DFT-PBEsol run on Ga3Al3AsP5 (Cm) finished: Vickers hardness (empirical model) = 7.188 GPa, polycrystalline longitudinal sound velocity = 6.500 km s⁻¹, speed of sound (shear waves, polycrystal) = 3.700 km s⁻¹, elastic-constant Debye temperature TD = 446.0 K
DFT-PBEsol run on Al3AsPSb (C2221, orthorhombic) finished: Vickers hardness (empirical model) = 5.493 GPa, polycrystalline longitudinal sound velocity = 5.746 km s⁻¹, speed of sound (shear waves, polycrystal) = 3.197 km s⁻¹, elastic-constant Debye temperature TD = 367.5 K
RPBE run on Al4As3P (P-43m) finished: Vickers hardness (empirical model) = 6.241 GPa, polycrystalline longitudinal sound velocity = 6.147 km s⁻¹, speed of sound (shear waves, polycrystal) = 3.572 km s⁻¹, elastic-constant Debye temperature TD = 413.1 K